Calculated properties

r2SCANh predicts that ZnIrF6 in R-3 has a theoretical widest band gap in the vicinity of the Fermi level of 2.054 eV, a theoretical energy gap between occupied and unoccupied states of 1.518 eV and a highest spin magnetic moment among all atomic sites of 0.780 μB.